Calculated properties

Crystal; Symmetry; System; Functional; Result
Y2ScGa6; P6/mmm, hexagonal; -; DFT-PBEsol; "electronic DOS in a window of about ±0.2 eV centered on the Fermi energy 0.522 states/eV per atom; Hill-averaged shear modulus GH 46.50 GPa; E_Hill 115.5 GPa; C11 189.0 GPa; C12 50.86 GPa; C13 61.48 GPa"
Ti4TaAg3; P4/mmm, tetragonal; -; DFT (r2SCAN); formation energy per atom 0.08 eV per atom
Sc2H2O2SeS; Pm, monoclinic; -; DFT (r2SCAN); formation energy per atom -2.08 eV per atom
Bi3SbS4Br4; P1, triclinic; +2.4% equibiaxial strain in (100); SevenNet-0+D3(BJ) (machine-learned potential); lowest optical-branch frequency at the BZ center (negative for an imaginary mode) 27.37 cm^-1